{"compound": "RbGaPH", "space_group": "P3m1, trigonal", "system": "neutral hydrogen vacancy, 36-atom cell, from the pure elements", "method": "SevenNet-l3i5 (machine-learned potential)", "formation energy [eV]": 0.2}
{"compound": "Sr4HgPb2", "space_group": "R-3m", "system": "(0001) surface, 9.2 Å film", "method": "rev-vdW-DF2", "IP [eV]": 2.6}
{"compound": "K2PdTe2", "space_group": "Immm, orthorhombic", "method": "HISS", "theoretical direct band gap [eV]": 2.244}
{"compound": "RaGa2SiSe6", "space_group": "P1, triclinic", "system": "neutral selenium interstitial, 30-atom cell, from the pure elements", "method": "hybrid DFT (HSE06)", "formation energy [eV]": 1.6}
{"compound": "Co2Pt2Cu3", "space_group": "C2/m, monoclinic", "method": "PET-OMat-S (machine-learned potential)", "Voigt–Reuss–Hill shear modulus [GPa]": 63.19, "E_VRH [GPa]": 168.9, "Poisson's ratio (Hill)": 0.337, "aggregate compressional wave velocity VP [km s⁻¹]": 4.467, "transverse elastic wave velocity in the polycrystal [km s⁻¹]": 2.215, "Debye temperature from elastic constants [K]": 315.8}
{"compound": "PtNiCu2", "space_group": "I-4m2, tetragonal", "method": "DFT-LDA", "remark": "doubtful: the average over energy may be far from the value at the Fermi level itself, and can even change the other way", "electronic density of states near the Fermi level (within about 0.4 eV) [states/eV per atom]": 1.165}
{"compound": "CrAlSe3", "space_group": "Cmc21, orthorhombic", "system": "sheet, 1 layer", "method": "rVV10", "maximum atom-resolved spin moment [μ_B]": 2.938}
{"compound": "Ti2FeIr", "space_group": "Fm-3m, cubic", "system": "nickel-on-iron substitution, 1 in 8", "method": "DFT (r2SCAN)", "remark": "doubtful: it includes the strain energy of another functional's geometry", "energy of substitution [eV]": 0.0}
{"compound": "BaSO4", "space_group": "Pnma, orthorhombic", "system": "(100) surface plane, 8.8 Å film", "method": "HSE12+SOC", "theoretical direct band gap [eV]": 6.693}
{"compound": "Zn2Cr3AlSe8", "space_group": "R-3m, rhombohedral", "system": "neutral chromium interstitial, 28-atom cell", "method": "PBEsol+DMFT", "long-time d-shell moment in the paramagnet (maximum over sites) [μ_B]": 4.502, "largest instantaneous d-electron local moment [μ_B]": 4.561}
{"compound": "CoNiZnGe", "space_group": "F-43m, cubic", "method": "BEEF-vdW", "magnetic moment per atom [μB per atom]": 0.2}
{"compound": "Zr4NbN5", "space_group": "R-3m, rhombohedral", "system": "neutral zirconium vacancy (site 2 of 2), 30-atom cell", "method": "DFT (r2SCAN)", "average outward displacement of the defect's nearest neighbors [Å]": 0.090, "displacement d_max of the most displaced host atom [Å]": 0.100}
{"compound": "ordered BeSiAs0.5P1.5", "space_group": "C2, monoclinic", "method": "hybrid DFT (HSE06)", "mean interatomic distance between phosphorus and its 4 nearest neighbouring atoms [Å]": 2.215, "mean interatomic distance between arsenic and its 4 nearest neighbouring atoms [Å]": 2.288}
{"compound": "Ca2ScIn3O8", "space_group": "Cm, monoclinic", "method": "DFT (PBEsol)", "formation energy [eV atom⁻¹]": -2.4}
{"compound": "YCu3O4", "space_group": "Pm-3n, cubic", "system": "fluorine-on-oxygen substitution, 1 in 16", "method": "DFT (r2SCAN)", "energy of substitution [eV]": -0.5}
{"compound": "SrRu2O6", "space_group": "P-31m, trigonal", "system": "(10-11) surface plane, 10.2 Å film", "method": "DFT (PBEsol)", "surface energy [J m⁻²]": 0.7}